First-principles data

Compound; Symmetry; Method; Remark; Top optical phonon [cm⁻¹]
WN; P6_3mc, #186; vdW-DF; without LO-TO splitting; 686
Sr2ZrSnO6; Amm2; MACE-MPA-0 (machine-learned potential); without LO-TO splitting; 735
InGaB2N4; R3m; PET-OMAD-S (machine-learned potential); without LO-TO splitting; 1154
PbGeO4; Cmmm; SevenNet-0+D3(BJ) (machine-learned potential); without LO-TO splitting; 709
Al5ZnO8; F-43m, #216; MACE-MPA-0 (machine-learned potential); without LO-TO splitting; 730
TiRuNiAl; P4mm; PET-OMat-S (machine-learned potential); without LO-TO splitting; 389
FeNiP; Pm, #6; PET-OMat-S (machine-learned potential); without LO-TO splitting; 442
LaScAl2O6; Imm2; MACE-MPA-0 (machine-learned potential); without LO-TO splitting; 726